crystal & space group & case & functional & volume [Å³/atom] \\
\hline
MnFe3 & Pm-3m & - & r²SCAN & 12.8 \\
AgScSe$_{2}$ & R$\bar{3}$m & - & LDA & 24.7 \\
AuInNi & Imma & +2% uniaxial strain along [010] & MACE-MPA-0 (machine-learned potential) & 19.1 \\
GaAsS4 & I-4 & - & GGA-PBEsol & 23.3 \\
RhAl3S6 & R-3 & +1.6% uniaxial strain along [0001] & r²SCAN+SOC & 17.7 \\
CoHfNiSi$_{3}$ & R3m & at 6 GPa & HSE06 & 13.9 \\
ordered Zr$_{2}$Ge$_{0.5}$Si$_{0.5}$ & I422 & -4.5% biaxial strain in the (100) plane & r²SCAN+rVV10 & 18.4 \\
PdPtZnZr & F$\bar{4}$3m & - & HSE06 & 16.4 \\